Simulation summary

With r2SCAN + spin-orbit coupling, we obtain for Zn2Ga2O5 (R3m) a Seebeck coefficient S (undoped, DOS scattering, 900 K) of -914 μV/K.

With HSE06 + spin-orbit coupling, we obtain for orthorhombic Ba₅In₄Te₄S₇ (#44) a Seebeck coefficient S (undoped, DOS scattering, 900 K) of -986 μV/K.